First-principles data

ωB97X-D3(BJ) predicts that the transition state of the gas-phase ligand exchange Mo((CH3)3CN)2Cl2 + Si2H6 → MoH((CH3)3CN)2Cl + SiH3SiH2Cl (on the singlet potential energy surface) has an abs(ν_imag) of 248 1/cm, an additional inter-reactant Mo–Si bond distance of 3.11 angstrom, a Mayer bond order of the extra molybdenum–silicon bond connecting the two reactant fragments of 0.19 and a Hirshfeld fragment charge (first reactant) of 0.06 e.

PBE0-D3(BJ) on r2SCAN+rVV10 geometries predicts that one HF molecule in GeS2 in non-crystalline form (deepest energy well in a single cell, centered 2.52 Å from the closest atom of the undisturbed matrix, with a closest contact of 1.92 Å between H and S) (remark: not checked against measurements; a learned potential made the glass) has a dissolution energy (referenced to the free gas, negative if favorable) of -0.60 eV.

HSE06 on r2SCAN geometries gives hexagonal ZnO (P63mc) with Bi substituting for 6.25% of the Zn atoms (2.6×10²¹ cm⁻³) (regularly spaced neutral dopants, constrained to the pristine r2SCAN cell, no SO coupling) (remark: this method missed its lab check) a calculated ΔEg (undoped host, same electron density, jellium background) of -0.273 eV, an increase in the absorption threshold energy on adding the same number of electrons to the undoped host in jellium of 1.819 eV, an electron optical mass in the jellium-doped pure host at equal carrier density of 0.531 m_e and a bare plasma energy of the jellium-doped host at the same electron density of 2.62 eV.

rev-vdW-DF2//r2SCAN+rVV10 predicts that the etch step (*Ge)(*GeF)(*Si)SiF + F(g) → (*GeF)(*Si)SiF2 + *Ge• (F• breaking the Si-Ge back bond, from the Si side) on Si0.5Ge0.5(100)-(2×1), with one F on each dimer atom (at a site where one Si atom starts bonded to F at 1.59, Si at 2.36, Ge at 2.39, Ge at 2.47 Å, 1.22 nm² cell) (remark: not checked against measurements; its electronic state is in doubt; one random arrangement of the alloy) has a reaction energy relative to the separated reactants of -4.03 eV.

r2SCAN with semicore states predicts that an In atom (bonded to 5 O at 2.08 to 2.27 Å) in amorphous In-Ga-Zn oxide (In:Ga:Zn = 3:2:1) (defect-free, quenched sample 5) (remark: such values missed their lab check, which had only other elements; a learned potential made the glass) has a quadrupole coupling constant C_Q of ¹¹⁵In of 314 MHz.

r2SCAN predicts that an O atom (bonded to 1 Ga and 2 Zn; 2.77 Å from the defect) at an O vacancy with one H 4.0 Å away (charge -1; as H on metal; the missing O was bonded to 1 Ga and 2 Zn; the metals nearest to the vacant site are Zn at 1.4 Å, Zn at 1.7 Å, Ga at 2.1 Å, Ga at 3.1 Å and Zn at 3.2 Å) in a-GaZnO (Ga:Zn = 1:2) (remark: such values missed their lab check; a learned potential made the glass; metals trap two of the electrons, and in HSE06 such forms are almost never as stable as charge +1) has a nuclear quadrupole coupling constant C_Q of ¹⁷O of -2.91 MHz and an electric-field-gradient (EFG) asymmetry η of 0.77.

r2SCAN gives P on Ta's site in amorphous Ta50N32O18 (mean over sites) (remark: not checked against measurements; a learned potential made the glass) an E_sub (vs. bulk P and bulk Ta) of 1.02 eV.

ωB97M-V/SMD//B3LYP-D4 gives H3PO4-mediated Ta–O bond scission in the Ta2O5 model cluster TaO(OH)2-OTaO(OH)2 in water (plus 3 explicit H2O, etchant conc. 1 M, route beginning with attachment of the incoming group to the metal) (remark: this method missed its lab check; the metal has fewer neighbors than in many solids, so may react far more easily than its film; the metal may hold too few waters; ωB97M-V's barriers on metals are below measured ones; forms with a further bridge, which can be much lower, were left out) a ΔG‡(25 °C, largest rise from reactants or any earlier minimum) of 60.5 kJ/mol and a per-bond log10 TST rate (rate in s⁻¹) for 1 M etchant at T = 25 °C of 2.2.

PBEsol on HSE06 geometries predicts that tin replacing aluminum (Sn(Al)) in AlN (charge 0, spin 1/2, about Cs symmetry, nucleus: Al with 4 N at 1.89 to 1.90 Å, 5.22 Å from the atom with the most spin) (remark: this charge is never the stable one; rough, as it's sensitive to the k-mesh; the isotropic part lacks core polarization) has an a_iso(²⁷Al) of 12.0 MHz and an axial part b of the aluminum-27 hyperfine interaction (A∥ = A_iso + 2b) of 0.23 MHz.

HSE06 on r2SCAN+rVV10 geometries predicts that polar orthorhombic (Pca21) HfO2 with Y on 12.5% of the cation sites and compensating vacancies on 3.12% of the O sites ((001) film at -2% biaxial strain, one quasi-random Hf28Y4O62 cell, lowest unconstrained path found for polarization reversal in 32 formula units) has a calculated band gap Eg (at the transition state) of 5.67 eV.

harmonic transition-state theory on optB88-vdW//rev-vdW-DF2 predicts that the reaction MoH2(EtCp)2* → MoH(EtCp)2* + H* on Mo(110) precovered with 9.1 CO per nm² (simulation cell of 1.75 nm² in the surface plane) (remark: the same calculation in rev-vdW-DF2 missed its lab check on clean surfaces' barriers; may be too fast, as any rise to the separated fragments isn't counted) has a log10 of the unblocked reaction probability per gas-surface encounter at 300 °C (no blocking by the layer) of 0.0.

r2SCAN predicts that the nitrogen-tin pair (N(O)–Sn(In)) in GaInO4Zn (space group #10) (ordered cation sublattice, In site [6 O, avg. 2.19 Å] and O site [1 Ga + 3 In, avg. 2.15 Å], net moment 1 μB (charge +1) and 0 μB (charge 0)) (remark: the pair isn't bound at some charges; such energies were too low in their lab check) has a vertical emission energy for radiative electron capture at charge state +1 of 0.77 eV and a vertical optical ionization energy, hole to the valence band, initial charge state +1 of 1.02 eV.

r2SCAN+rVV10 predicts that a top Ga atom (originally bonded to 3 N and 2 Cl) carrying 1 Me2amd (the surface has 1 Cl fewer; Me2amd = N,N'-dimethylacetamidinate) on GaN(0001), with three Cl for every four top Ga atoms (1.05 nm² cell) (remark: the polar slab has an unscreened field) has an atoms-in-molecules (AIM) Bader charge of Ga of 1.70 e, a total ligand charge by Bader partitioning of -0.44 e, a distance the Ga atom is displaced outwards of 0.01 angstrom, a minimum Ga-surface bond length of 1.94 angstrom and a number of remaining Ga–surface bonds of 3.

LAK with a full core hole on r2SCAN geometries predicts that the mean spectrum of 64 random O atoms in a-InZnO (In:Zn = 2:1) (no defects, spectrum broadened by 1 eV and calibrated in energy to the experimental ZnO peak) (remark: such values missed their lab check; a learned potential made the glass) has an O K-edge absorption onset at a cross section of 0.25 Mb of 531.47 eV, an intensity-weighted mean energy of the O K-edge absorption (528–548 eV) of 538.29 eV and an energy of the absorption maximum in the single-peaked O K-edge spectrum of 533.4 eV.

RPBE on r2SCAN geometries predicts that Zr migration by the vacancy mechanism in RuAl (space group Pm-3m) (starting from Zr on Ru's site and a vacancy of Ru, whose lowest pair has Zr moved to Al's site) (remark: not checked against measurements; an upper bound; activation energies built on it missed their lab check) has an Em (3D) of 2.32 eV and a highest saddle-point energy for solute jumps, relative to the most stable solute–vacancy pair of 1.47 eV.

TASK gives H_i near the SiO2/4H-SiC(1-100) interface (1.8 Å into the 4H-SiC from interface 2, bonded to 1 Si at charge +1, bonded to 1 Si at charge -1) (remark: one site in one model; includes a wider rearrangement of the stack; involves a charge that breaks a bond of the interface's own; the defect moves or rebonds away from this site; the same calculation in HSE06 missed its lab check) an effective correlation energy U_eff at charge state 0 of 1.50 eV.